GeHf₂O₆ (space group C222, no. 21) by PW91 (remark: doubtful) -> orientationally averaged effective hole mass (harmonic average) 2.829 m0
zirconium disilicide (ZrSi₂) (space group Fddd, no. 70), biaxial ε∥ = +3%, (001) plane by PET-OMAD-S (machine-learned potential) -> strain energy 20.10 meV/atom, avg. in-plane stress (+ = tension) 6.279 GPa
Fe₂NiCu₂ (space group Immm, no. 71) by EAM (force field) -> volume per atom 11.7 A^3/atom
TiNbCN (space group R3m, no. 160) by SevenNet-0 (machine-learned potential) -> volume per atom 10.6 A^3/atom